Calculated properties

Task: estimate the DFT-r2SCAN result for In2Y4O (space group I4/mmm, tetragonal).
Answer: total magnetic moment per atom 0.0 Bohr magnetons per atom

Q: What does DFT-r2SCAN give for MgSO4 (space group Pnma)?
A: The total magnetic moment per atom is 0.0 Bohr magnetons per atom.

Q: What does DFT-r2SCAN give for kappa-Mo4Hf9Si?
A: The total magnetic moment per atom is 0.0 Bohr magnetons per atom.

Task: estimate the DFT-r2SCAN result for HfWSi (space group Pnma).
Answer: total magnetic moment per atom 0.0 Bohr magnetons per atom